DFT results

compound & space group & case & method & remark & core-level Sr 3d binding-energy shift (relative to Sr on Hf's site at charge -2) [eV] \\
\hline
HfZrO4 (hafnium zirconate) & Pc, #7 & missing O atom paired with a Sr-on-Hf substitution, polar orthorhombic phase, Hf and Zr in alternate (001) planes, charge 0, on the O site with 2 Hf at 2.04 to 2.13 Å and 1 Zr at 2.17 Å, atom: Sr with 7 O at 2.32 to 2.81 Å, part of the defect & HSE06 ΔSCF on r²SCAN geometries & such values missed their lab check, which had only other elements & 1.41 \\